[r2SCAN meta-GGA] SrLaPd₂ [P2₁/m]: E_form = -0.75 eV/atom